First-principles data

[rev-vdW-DF2] α-cristobalite SiO2(101) surface with 4.9 single silanol groups per nm², band of the antisymmetric In-O stretch of OH bonded to In (one mode per cell) at the reacting site before the step In-O-H* + HfCl4 → In-O-HfCl3* + HCl (earlier: InMe3 binds at O-H and loses Me as CH4, then H2O replaces the grafted group's Me with OH, releasing CH4 (twice)), 1.6 nm² cell (remark: such values missed their lab check in r2SCAN+rVV10): harmonic wavenumber = 552 cm-1